[r2SCAN+rVV10] perovskite SrTiO3 with 1 Ti replaced by Hf in a supercell of 4 formula units, (111) film at 0% biaxial strain, space group P1 (remark: not checked against measurements; for one orientation of the dopants): largest displacement of O from its ideal site = 0.36 Å